Simulation summary

Formula; Symmetry; Theory; ν_VRH; Longitudinal sound speed in the polycrystalline material [km s⁻¹]; Polycrystalline shear wave velocity [km s⁻¹]; θD^el [K]
MgRu4Zr; F-43m; LDA; 0.401; 5.610; 2.282; 309.1
Ba4Pt; Pm-3m; HSE06; 0.247; 2.560; 1.484; 130.9